Calculated properties

| Formula | Symmetry | System | Theory | Result |
|---|---|---|---|---|
| MoW2N3 | R32 | - | DFT (PBEsol) | near-Fermi-level density of states (DOS, window half-width ≈ 0.4 eV) 0.537 states/eV per atom |
| RuWO$_{4}$(0 1 0) surface | Cmmm | 6.8 Å thick film | DFT (PBE) | near-Fermi-level density of states (DOS, window half-width ≈ 0.2 eV) 0.522 states/eV per atom |